Calculations on the gas-phase abstraction Si(OCH3)4 + F → Si(OCH2)(OCH3)3 + HF with PBE0-D3(BJ) on a saddle from the learned potential OrbMol-v2 (remark: not checked against measurements; DFT didn't confirm this saddle) yield a transition-state electronic energy relative to the separated reactants (doublet path) of -7.9 kJ/mol.
With PW6B95-D3(BJ) on a saddle from the learned potential OrbMol-v2, we obtain for the gas-phase abstraction MoCp2Cl2 + H → MoCp2Cl + HCl (remark: not checked against measurements; DFT didn't confirm this saddle) a transition-state electronic energy relative to the separated reactants (doublet path) of 22.5 kJ/mol.
With ωB97M-V on a saddle from the learned potential OrbMol-v2, we obtain for the vapor-phase abstraction reaction of GeH₄ with bromine atoms producing GeH₃ and HBr (remark: not checked against measurements; DFT didn't confirm this saddle) a transition-state electronic energy relative to the separated reactants (doublet path) of -12.5 kJ/mol.
With ωB97M-V on a saddle from the learned potential OrbMol-v2, we obtain for the gas-phase ligand exchange Ir(hfac)(CO)2 + Si2H6 → IrH(CO)2 + CF3C(O)CHC(CF3)OSiH2SiH3 (hfac: hexafluoroacetylacetonate) (remark: not checked against measurements; DFT didn't confirm this saddle) a transition-state electronic energy relative to the separated reactants (singlet path, step 2 of 2) of 97.2 kJ/mol.